DFT results

LaCu2Ga2 intermetallic [P4/nmm]
functional: r²SCAN
bulk modulus: 93 GPa

titanium tantalum vanadium sulfide (TiTa2VS8) [P2/m]
functional: r2SCAN+D3(BJ)
bulk modulus: 45 GPa

barium cerium oxide (BaCe2O4) [Cmcm]
functional: MACE-MPA-0 (machine-learned potential)
bulk modulus: 89 GPa

Sc5Mn4Pd intermetallic [P4/mmm]
functional: MACE-MPA-0 (machine-learned potential)
bulk modulus: 63 GPa

Cr4RhPt intermetallic [F-43m]
functional: PET-OMat-S (machine-learned potential)
bulk modulus: 228 GPa

strontium osmium bismuth oxide (Sr2OsBiO6) [R-3]
functional: r²SCAN
bulk modulus: 138 GPa

Sc2CrCo3 intermetallic [R-3m]
functional: GGA-PBEsol
bulk modulus: 176 GPa

barium tantalum platinum silicide (Ba2TaPt4Si3) [P-4m2]
functional: PET-OMat-S (machine-learned potential)
bulk modulus: 92 GPa